When FeSi (iron silicide) [Pm-3m] is calculated with r2SCAN (remark: doubtful), the ⟨vF⟩ is 1.494 10⁵ m/s.

We ran PBEsol on hcp Ir [P63/mmc] (remark: doubtful) and found that its ⟨vF⟩ is 5.381 10⁵ m/s.

We ran r2SCAN+SOC on LaSn2Sb [P4/mmm] (remark: doubtful) and found that its ⟨vF⟩ is 6.930 10⁵ m/s.

When ordered SrGa0.5Al0.5 [R3m] is calculated with rVV10 (remark: doubtful), the ⟨vF⟩ is 3.053 10⁵ m/s.

When Ir3In intermetallic [Pm-3m] (fixed Pt3In cell) is calculated with LDA (remark: doubtful), the ⟨vF⟩ is 3.050 10⁵ m/s.

When WCo2Ni [P4/mmm] is calculated with r2SCAN+rVV10, the ⟨vF⟩ is 2.488 10⁵ m/s.

We ran r2SCAN on InSnSb (indium tin antimonide) [P3m1] (-0.75% strain applied along the [0001] axis) (remark: doubtful) and found that its ⟨vF⟩ is 8.635 10⁵ m/s.

We ran SCAN on MgLaGa2 [P4/mmm] (remark: doubtful) and found that its ⟨vF⟩ is 5.944 10⁵ m/s.

We ran r2SCAN+rVV10 on SrCa2Si (strontium calcium silicide) [P4/mmm] and found that its ⟨vF⟩ is 3.870 10⁵ m/s.

We ran rSCAN on body-centered cubic Al (remark: doubtful) and found that its ⟨vF⟩ is 16.45 10⁵ m/s.

We ran HSE06 on L12 Ni3Ge [Pm-3m] (-3% biaxial strain parallel to (111)) and found that its ⟨vF⟩ is 2.036 10⁵ m/s, its total energy per atom referenced to zero strain is 27.59 meV/atom and its mean in-plane stress σ∥ (positive = tensile) is -14.15 GPa.

When Nb2CrFe intermetallic [Fm-3m] is calculated with v2-sregTM (remark: doubtful), the ⟨vF⟩ is 2.959 10⁵ m/s.

We ran r2SCAN on ScRhAu2 intermetallic [P4/mmm] (remark: doubtful) and found that its ⟨vF⟩ is 4.634 10⁵ m/s.

When Sc2RhZn [P4/mmm] is calculated with SCAN (remark: doubtful), the ⟨vF⟩ is 3.976 10⁵ m/s.

We ran LAK on Pd2InSn intermetallic [P4/mmm] (remark: doubtful) and found that its ⟨vF⟩ is 8.115 10⁵ m/s.

We ran HSE06 on BaSrPt [I4mm] (on the lattice of BaSrCu) (remark: doubtful) and found that its ⟨vF⟩ is 3.238 10⁵ m/s.

We ran optB88-vdW on PdCd [Pm-3m] (remark: doubtful) and found that its ⟨vF⟩ is 7.770 10⁵ m/s.

We ran vdW-DF3-opt1 on LaAlSn [P-6m2] (remark: doubtful) and found that its ⟨vF⟩ is 3.563 10⁵ m/s.

We ran r2SCAN on Ag3Si (silver silicide) [Cmmm] (remark: doubtful) and found that its ⟨vF⟩ is 9.518 10⁵ m/s.

We ran BLYP on AuGeAs2 [C2/m] (at 20 GPa) (remark: doubtful) and found that its ⟨vF⟩ is 9.829 10⁵ m/s.

When Y2RhNi intermetallic [P4/mmm] is calculated with HSE06, the ⟨vF⟩ is 6.504 10⁵ m/s, the polycrystalline shear modulus in the Voigt-Reuss-Hill approximation is 36.26 GPa, the Young's modulus E in the Hill approximation is 96.98 GPa, the elastic tensor component C11 is 149.5 GPa, the elastic tensor component C12 is 72.85 GPa and the elastic tensor component C13 is 74.29 GPa.

We ran HSE06 on ordered Zn0.75Cd0.25 [Pm-3m] (remark: doubtful) and found that its ⟨vF⟩ is 13.23 10⁵ m/s.

We ran HSE06 on W2RuNi intermetallic [Pmm2] and found that its ⟨vF⟩ is 4.374 10⁵ m/s, its polycrystalline shear modulus in the Voigt-Reuss-Hill approximation is 99.08 GPa, its Young's modulus E in the Hill approximation is 268.8 GPa, its Voigt-Reuss-Hill Poisson ratio ν_VRH is 0.356, its longitudinal sound speed in the polycrystalline material is 5.296 km s⁻¹ and its transverse wave speed cT in a polycrystalline solid is 2.502 km s⁻¹.

We ran r2SCAN+SOC on AuPbAs (gold lead arsenide) [P3m1] (remark: doubtful) and found that its ⟨vF⟩ is 9.305 10⁵ m/s.